Computed values

According to LAK on r2SCAN geometries, an In atom (bonded to 4 O; to 5 O without the defect; 2.50 Å from the defect) at an O vacancy (charge 0; the missing O was bonded to 2 In and 1 Zn; nearest metals In at 1.8 Å, Zn at 2.1 Å, In at 2.5 Å, Ga at 3.1 Å and Ga at 3.6 Å) in amorphous InGaZnO4 of low density (5.24 g/cm³) (remark: such values missed their lab check, which had only other elements; a learned potential made the glass) has a quadrupole coupling C_Q of ¹¹⁵In of -266 MHz.